DFT results

| Formula | Space group | Method | Result |
|---|---|---|---|
| Nb4S3Se3Te2 | P3m1 | PBE+D3(BJ) | formation energy -0.85 eV per atom |
| Ba2CdGeO5 | Pmm2 | r2SCAN | unit-cell edge length a 4.068 angstrom; b 8.458 angstrom; length of lattice vector c 4.413 angstrom; crystal density 5.902 g/cm3; ⟨d_NN⟩ 2.115 angstrom; shortest O–neighbor distance in the first coordination shell 1.732 angstrom |